Simulation summary

At the r2SCAN level, the fluorine interstitial (F(i)) in zincblende SiGe (ordered phase of the alloy, lowest-energy point on the hopping path) (remark: not checked against measurements) shows a ΔV_rel (q = -1, E_F = E_V) of 6.4 Å^3 and a V_rel (q = -1, E_F = CBM) of 9.2 Å^3.